amorphous HfO2 surface with an OH density of 6.7 nm⁻², reaction [C2H5O]* + Hf(NEtMe)4 → NEtMe* + [C2H5O]Hf(NEtMe)3 (Hf(NEtMe)4 = tetrakis(ethylmethylamido)hafnium) at a full inhibitor layer of ethanol (bound by EtOH + OH* → C2H5O* + H2O; 5.9 per nm²), 1.19 nm² supercell, gas pressure 10 Pa / transition-state theory on r2SCAN+rVV10 (remark: not checked against measurements; crowded by its periodic images; from a constrained structure, not a true saddle; one patch of a glass that a learned potential made; with estimated vibrations) / log10 of the net rate per site in s⁻¹ at 150 °C, ignoring competing reactions: -31.3 / log10 of the net rate per site in s⁻¹ at 250 °C, ignoring competing reactions: -26.7 / log10 of the net rate per site in s⁻¹ at 350 °C, ignoring competing reactions: -23.5
(101) face of α-cristobalite (SiO2) bearing 4.9 chlorine atoms per square nanometer, reaction Cl* + Hf(NEtMe)4 → NEtMe* + HfCl(NEtMe)3 (Hf(NEtMe)4 = tetrakis(ethylmethylamido)hafnium), 1.63 nm² supercell, gas pressure 10 Pa / transition-state theory on HSE06-D3(BJ)//r2SCAN+rVV10 (remark: r2SCAN+rVV10 missed its lab check on sticking probabilities; a lower path may exist) / log10 of the net rate per site in s⁻¹ at 150 °C, ignoring competing reactions: -8.1 / log10 of the net rate per site in s⁻¹ at 250 °C, ignoring competing reactions: -7.4 / log10 of the net rate per site in s⁻¹ at 350 °C, ignoring competing reactions: -6.9 / log10 of the net rate per site in s⁻¹ at 450 °C, ignoring competing reactions: -6.6
clean Cu(110), reaction MoCl5 → MoCl4* + Cl* at a full inhibitor layer of butanethiol (bound by BuSH → C4H9S* + ½ H2; 5.6 per nm²), less one molecule per cell,, 1.08 nm² supercell, gas pressure 10 Pa / transition-state theory on r2SCAN+rVV10 (remark: not checked against measurements; from a constrained structure, not a true saddle; the adsorbed precursor is ionized, so this holds only at about one per cell; the inhibitors move aside, over an unknown barrier; the top may be a constrained point on the way into the layer; with estimated vibrations) / log10 of the net rate per site in s⁻¹ at 250 °C, ignoring competing reactions: 4.1 / log10 of the net rate per site in s⁻¹ at 400 °C, ignoring competing reactions: 4.1 / log10 of the net rate per site in s⁻¹ at 550 °C, ignoring competing reactions: 4.0
clean Ru(0001), reaction [C9H15N2]* + HfCl4 → Cl* + [C9H15N2]HfCl3* at a full inhibitor layer of 1,3-diisopropylimidazol-2-ylidene (bound by IiPr → C9H15N2* + ½ H2; 1.9 per nm²), 1.57 nm² supercell, gas pressure 10 Pa / transition-state theory on optB88-vdW//r2SCAN+rVV10 (remark: not checked against measurements; with estimated vibrations) / log10 of the net rate per site in s⁻¹ at 150 °C, ignoring competing reactions: -21.1 / log10 of the net rate per site in s⁻¹ at 250 °C, ignoring competing reactions: -17.2 / log10 of the net rate per site in s⁻¹ at 350 °C, ignoring competing reactions: -15.0
W(110), with half a layer of O in threefold hollows (2×1), reaction Ru(tmm)(CO)3 → C7H5O3Ru* + H* (by C-H scission, on the surface's metal atoms; Ru(tmm)(CO)3 = tricarbonyl(trimethylenemethane)ruthenium), 1.13 nm² cell, gas at 10 Pa / transition-state theory on optB88-vdW//r2SCAN+rVV10 (remark: r2SCAN+rVV10 missed its lab check on sticking probabilities; a bond of the adsorbed molecule is much longer than in the gas; a lower, reacted state exists; a structure isn't fully relaxed; assumes that the H is carried off; the saddle may be that of another motion) / log10 of the net rate per site in s⁻¹ at 150 °C, ignoring competing reactions: -2.2 / log10 of the net rate per site in s⁻¹ at 250 °C, ignoring competing reactions: -2.0 / log10 of the net rate per site in s⁻¹ at 350 °C, ignoring competing reactions: -1.8 / log10 of the net rate per site in s⁻¹ at 450 °C, ignoring competing reactions: -1.6
pristine TiN(100), reaction RuCpEt(CO)2 → Ru(C5H5)(CO)2* + Et* (RuCpEt(CO)2 = dicarbonyl(cyclopentadienyl)(ethyl)ruthenium) at a full inhibitor layer of aniline (bound by aniline → C6H6N* + ½ H2; 4.5 per nm²), less one molecule per cell,, 1.78 nm² supercell, gas pressure 10 Pa / transition-state theory on r2SCAN+rVV10 (remark: not checked against measurements; the product can fall back, so it assumes a further step that takes 1 s; with estimated vibrations) / log10 of the net rate per site in s⁻¹ at 150 °C, ignoring competing reactions: -15.1 / log10 of the net rate per site in s⁻¹ at 250 °C, ignoring competing reactions: -15.1 / log10 of the net rate per site in s⁻¹ at 350 °C, ignoring competing reactions: -15.0